2×1-reconstructed Si(001), otherwise Cl-terminated, reaction Ge2H6(g) → GeH3* + GeH3* (dissociative adsorption) at the two atoms of one dimer (bare Si and bare Si), 2.36 nm² cell | r²SCAN+rVV10 (remark: not checked against measurements) | adsorption energy before reaction (negative if bound) -0.78 eV | reaction energy (from the separated reactants to the product) -2.67 eV